Calculated properties

ScNbSi in Fmmm, #69 ([001]–[010] shear strain: +1.5%) was studied in r2SCAN meta-GGA, where its mean NN distance equals 2.682 Å, its minimum first-shell distance around Nb equals 2.697 Å and its longest Nb–neighbour distance in the first coordination sphere equals 3.547 Å.
In2GaSe2S in Cm (+2.4% biaxial strain in the (100) plane, other dimensions held) was studied in PBE+D3(BJ), where its mean NN distance equals 2.542 Å, its minimum first-shell distance around In equals 2.555 Å and its longest In–neighbour distance in the first coordination sphere equals 2.780 Å.
Within r2SCAN+D3(BJ), ordered Hf0.75Ti0.25Se2 in C2/m, #12 ([100]–[010] shear strain: +3%) is found to have a mean NN distance of 2.622 Å, a minimum first-shell distance around Ti of 2.582 Å and a longest Ti–neighbour distance in the first coordination sphere of 2.587 Å.
Within DFT (PBEsol), Fe in Fm-3m, #225 (+4.5% biaxial (110) strain at constant perpendicular cell length) is found to have a mean NN distance of 2.407 Å, a minimum first-shell distance around Fe of 2.407 Å and a longest Fe–neighbour distance in the first coordination sphere of 2.516 Å.
GaAs in Pa-3, #205 (lattice fixed to that of InAs) was studied in DFT (PBEsol), where its mean NN distance equals 2.491 Å and its mean bond length between the Ga site and its 4 nearest neighbours equals 2.646 Å.
An ultrathin sheet of YCl (both in-plane lattice constants changed by +2.4%) was studied in DFT (PBEsol), where its mean NN distance equals 2.754 Å, its vertical height h between the lowest and highest atoms equals 6.214 Å, its minimum first-shell distance around Cl equals 2.754 Å and its longest Cl–neighbour distance in the first coordination sphere equals 2.754 Å.
CoNi2Si6 in Immm (+3% uniaxial strain along [100], other dimensions held) was studied in DFT (PBEsol), where its mean NN distance equals 2.317 Å, its minimum first-shell distance around Co equals 2.303 Å and its longest Co–neighbour distance in the first coordination sphere equals 2.342 Å.
Within DFT (PBEsol), Tl2PbSe3 in P-1, #2 (lattice fixed to that of Tl2SnSe3) is found to have a mean NN distance of 2.765 Å and a mean bond length between the Pb site and its 4 nearest neighbours of 2.973 Å.